When CdAl2HfO6 [P-3m1] (+3% biaxial strain in the (0001) plane, other dimensions held) is calculated with DFT-LDA, the strain energy is 22.62 meV/atom and the mean biaxial stress (tension positive) is 10.60 GPa.

We ran rev-vdW-DF2 on Mo4S5SeTe2 [Cm] (biaxial ε∥ = -0.75%, (100) plane) and found that its strain energy is 1.598 meV/atom and its mean biaxial stress (tension positive) is -1.633 GPa.

We ran DFT (PBE) on Ta2NbSbO10 [Pm] (+2% uniaxial strain along [100], other dimensions held) and found that its strain energy is 5.480 meV/atom and its uniaxial stress (tension positive) is 6.220 GPa.

When a sheet of SnGeSb4Te8 (+1.6% uniaxial strain in its plane, at right angles to a shortest lattice vector) is calculated with PET-OMat-S (machine-learned potential), the strain energy is 0.935 meV/atom and the uniaxial membrane stress (negative in compression) is 0.809 N/m.

We ran Stillinger-Weber (force field) on CdHgZn3S5 [R3m] (+0.8% biaxial strain in the (0001) plane) and found that its strain energy is 1.280 meV/atom and its mean biaxial stress (tension positive) is 1.163 GPa.

When HfO2 (hafnium oxide) [P-3m1] (applied [11-20]–[0001] shear of +3.6%) is calculated with PBE+D3(BJ), the strain energy is 0.204 meV/atom and the stress in shear is 0.113 GPa.

When Fe2Pt2PdNi [Cm] (uniaxially strained by +3.6% along [100], zero transverse strain) is calculated with EAM (force field), the strain energy is 12.88 meV/atom and the uniaxial stress (tension positive) is 8.692 GPa.

We ran TPSS on zinc-blende aluminum phosphide (biaxial ε∥ = +1.2%, (110) plane) and found that its strain energy is 3.257 meV/atom and its mean biaxial stress (tension positive) is 2.106 GPa.

When Pb2HfTiO6 [I4/m] (-3% uniaxial strain along [100]) is calculated with DFT (PBE), the strain energy is 7.874 meV/atom and the uniaxial stress (tension positive) is -6.196 GPa.

When VWN2 [Pmm2] (under biaxial strain of +2.4% in the (001) plane, other dimensions fixed) is calculated with SevenNet-l3i5 (machine-learned potential), the strain energy is 27.31 meV/atom and the mean biaxial stress (tension positive) is 17.05 GPa.

We ran PET-MAD-S 1.6 (machine-learned potential) on ordered Si0.5Ge0.25Sn0.25 [Pmm2] (biaxial ε∥ = +1%, (001) plane) and found that its strain energy is 1.657 meV/atom and its mean biaxial stress (tension positive) is 1.085 GPa.

When MoTeO6 [Pmn21] (-1% biaxial strain in the (010) plane) is calculated with rev-vdW-DF2, the strain energy is 2.009 meV/atom and the mean biaxial stress (tension positive) is -2.542 GPa.

When ordered Cd0.8Hg0.2Se [I-4m2] (under biaxial strain of +3% in the (100) plane, other dimensions fixed) is calculated with DFT-LDA, the strain energy is 18.94 meV/atom and the mean biaxial stress (tension positive) is 3.379 GPa.

We ran PET-OMat-S (machine-learned potential) on GaN (gallium nitride) (applied [1-100]–[0001] shear of +1.5%) and found that its strain energy is 0.905 meV/atom and its stress in shear is 1.577 GPa.

When 3R-molybdenum disulfide (under biaxial strain of +2.25% in the (0001) plane, other dimensions fixed) is calculated with GFN1-xTB (tight binding) (remark: doubtful: it relaxed to a cell whose proportions differ from the given one's by over 8%), the strain energy is 10.56 meV/atom and the mean biaxial stress (tension positive) is 4.063 GPa.

We ran DFT (PBEsol) on ordered ZnSe0.5Te0.5 [P3m1] (biaxial ε∥ = +1%, (0001) plane) and found that its strain energy is 1.427 meV/atom and its mean biaxial stress (tension positive) is 1.118 GPa.